Calculated properties

SnPb₅Se₈ in C2/m, no. 12 / r²SCAN+rVV10 / volume: 29.1 Å³/atom
HfPtCuIn in F4̄3m, no. 216 / r²SCAN+SOC / volume: 16.9 Å³/atom
ordered Ga₀.₅Al₀.₅P₀.₂₅As₀.₇₅ in Pmm2, no. 25 / WC / volume: 22.3 Å³/atom
Mg₃La₂YAg₃ in Amm2, no. 38 / DFT-PBEsol / volume: 24.3 Å³/atom
YSc5Ni2Zn4 in C2/m / DFT-HSE06 / volume: 18.4 Å³/atom
Li₂HgSnS₃Te in Cm, no. 8 / DFT-HSE06 / volume: 25.0 Å³/atom
ordered Cd₀.₂₅Zn₀.₇₅S₀.₇₅Te₀.₂₅ in Imm2, no. 44 / Stillinger-Weber (force field) / volume: 23.3 Å³/atom
Fr₂Se in Fm3̄m, no. 225 / GAM / volume: 57.6 Å³/atom